* W2S2SeTe (space group P3m1), Sb substituting for Te (site 1 of 2), 1 in 8: rev-vdW-DF2 computed gap between the highest occupied and lowest unoccupied levels 0.000 eV